Calculated properties

B2 LiMg; MEAM (force field); V/N 20 Å³/atom